Simulation summary

Formula & System & Theory & Remark & G_ads (harmonic), 10 Pa, 200 °C [eV] & G_ads (harmonic), 10 Pa, 300 °C [eV] & G_ads (harmonic), 10 Pa, 400 °C [eV] \\
\hline
Al(CH2CHCH2)I2 adsorbed on the (100) facet of NiAl with Al as the terminating layer & - & rev-vdW-DF2 & this method missed its lab check on binding energies & -2.24 & -1.92 & -1.61 \\
cyclo[CH2CH2CH2CH2CH2CH2CHCH] adsorbed on Ir(100) & - & RPBE//rev-vdW-DF2 & the same calculation in rev-vdW-DF2 missed its lab check on binding energies & 0.76 & 1.04 & 1.33 \\
AlCl3 adsorbate on D0₂₃-type ZrAl3(110), Al termination & - & optB88-vdW//rev-vdW-DF2 & the same calculation in rev-vdW-DF2 missed its lab check on binding energies & -0.94 & -0.69 & -0.45 \\
Al(N(CH3)2)2I adsorbed on Al/Cu-terminated η2-CuAl(001) (axes b < c < a) & - & optB88-vdW//rev-vdW-DF2 & the same calculation in rev-vdW-DF2 missed its lab check on binding energies & -1.79 & -1.46 & -1.13 \\
HCl adsorbed on Al/Ru-terminated RuAl(110) & - & r²SCAN+rVV10//rev-vdW-DF2 & the same calculation in rev-vdW-DF2 missed its lab check on binding energies; the slab's lower magnetic state isn't used & 0.50 & 0.70 & 0.90 \\
cyclo-CH(SiCl3)CHCHCHCH adsorbed on the Si/Ti-terminated Ti5Si3(0001) surface & - & r²SCAN+rVV10//rev-vdW-DF2 & the same calculation in rev-vdW-DF2 missed its lab check on binding energies; run without spin, with rev-vdW-DF2's change with spin added; the program warned about an electronic state & -0.95 & -0.65 & -0.35 \\
SiBr2Cl2 adsorbed on Si-terminated ZrSi2(021) (axes c < a < b) & - & r²SCAN+rVV10//rev-vdW-DF2 & the same calculation in rev-vdW-DF2 missed its lab check on binding energies & 0.84 & 1.10 & 1.35 \\
Rh(EtCp)(cod) adsorbed on Rh(100) & cod: 1,5-cyclooctadiene & optB88-vdW//rev-vdW-DF2 & the same calculation in rev-vdW-DF2 missed its lab check on binding energies; an adsorbed state has a lower form, perhaps behind a barrier & -0.68 & -0.40 & -0.12 \\